DFT results

Q: What does TASK give for the neutral F vacancy (VF) in RbLiPdF$_6$ (P312) (simulation box of 27 atoms)?
A: The total spin moment per cell is 1 μB and the largest atomic spin magnetic moment is 0.676 μB.

Task: estimate the DFT (PBEsol) result for the (100) ScPd$_4$Au surface (Cmmm) (8.0 Å thick layer).
Answer: calculated bandgap energy 0.0 eV

Q: What does DFT (r2SCAN) give for neutral antisite Ge on the Co sublattice (GeCo) (6-fold site) in Zr$_4$Co$_7$Ge$_6$ (Im$\bar{3}$m) (simulation box of 34 atoms)?
A: The mean outward displacement of first-shell atoms from the defect site is 0.107 Å and the maximum displacement of a host atom from its unrelaxed position is 0.107 Å.

Task: estimate the DFT (PBEsol) result for the (100) Pb$_2$FeTaO$_6$ surface (I4/m) (11.2 Å thick layer) (remark: not the ground state).
Answer: ionization energy 5.0 eV

Task: estimate the DFT (r2SCAN) result for Zr$_4$ZnO$_2$ (P2$_1$/m).
Answer: DOS within ~0.4 eV of E$_F$ 0.466 states/eV per atom

Task: estimate the DFT (r2SCAN) result for CaCu$_4$SbAs (Cmmm).
Answer: average bond length from As to its 6 closest atoms 2.502 Å

Task: estimate the HISS+SOC result for the (100) CuInTe$_2$ surface (Pmn2$_1$) (6.6 Å thick layer).
Answer: ionization energy 5.4 eV

Q: What does HISS give for a substitutional Cd impurity at the Pd site (CdPd) (next to 7 Ge and 1 Pd) in Pd$_3$Ge$_4$ (R$\bar{3}$m) (1 in every 12 substituted)?
A: The DOS within ~0.4 eV of E$_F$ is 0.304 states/eV per atom.

Task: estimate the hybrid DFT (HSE06) result for FrGaSSe (P$\bar{1}$).
Answer: lattice constant a 6.087 Å, b 7.472 Å, lattice parameter c 7.563 Å, ρ$_{calc}$ 4.770 g/cm³, avg. NN distance r$_{NN}$ 2.690 Å and minimum interatomic distance 2.290 Å

Task: estimate the HSE12 result for the neutral C vacancy (VC) (next to 3 Al and 3 Ta) in Al$_4$Ta$_2$C$_5$ (C2/m) (simulation box of 33 atoms).
Answer: DOS within ~0.4 eV of E$_F$ 0.106 states/eV per atom

Task: estimate the vdW-DF2 result for MnMoPtNi (Pmmm) (remark: doubtful).
Answer: net magnetization 0.3 μB per atom

Q: What does hybrid DFT (HSE06) give for Sr$_2$Pd$_2$Zn$_3$ (C2/m) (remark: doubtful: it includes the strain energy of another functional's geometry)?
A: The heat of formation is -0.6 eV per atom.

Task: estimate the DFT (r2SCAN) result for a substitutional Bi impurity at the Zr site (BiZr) in a sheet of HfZrSnSe$_6$ (1 in every 4 substituted).
Answer: lattice constant a 6.649 Å, thickness between the outermost atoms 3.192 Å, ⟨d$_{NN}$⟩ (dopant site, 6-fold coordination) 2.859 Å and areal strain based on area per atom 1.057 %

Q: What does DFT (r2SCAN) give for AcHO2 (P21)?
A: The cell volume per atom is 15 Å^3/atom.

Q: What does DFT (r2SCAN) give for the (11$\bar{2}$0) CoAg$_2$Al$_2$ surface (R3m) (5.6 Å thick layer)?
A: The avg. NN distance r$_{NN}$ is 2.529 Å, the distance between the top and bottom atomic planes of the slab is 4.294 Å and the minimum interatomic distance is 2.314 Å.

Q: What does DFT (PBEsol) give for the (100) UOSe surface (P4/nmm) (7.6 Å thick layer) (remark: doubtful)?
A: The work function φ is 4.1 eV.